Computed values

| compound | system | method | remark | reaction Gibbs free energy at 500 K and 1 bar [kJ mol⁻¹] | reaction Gibbs free energy at 700 K and 1 bar [kJ mol⁻¹] |
|---|---|---|---|---|---|
| gas-phase reaction NiCl2(NCMe) → NiCl2 + MeCN | NCMe: acetonitrile | ωB97M-V//PBE0-D3(BJ) | this method missed its lab check | 29 | 4 |